DFT results

According to PET-OMAD-S (machine-learned potential), ordered Mg0.5Zn0.5O (space group P4/nmm, #129) (+1.5% [100] uniaxial strain) has a volume of 9.6 Å³/atom.

According to DFT (r2SCAN), ordered K0.25Rb0.75ClF (space group Amm2, #38) (remark: without LO-TO splitting) has an ω_max(Γ) of 428 cm^-1.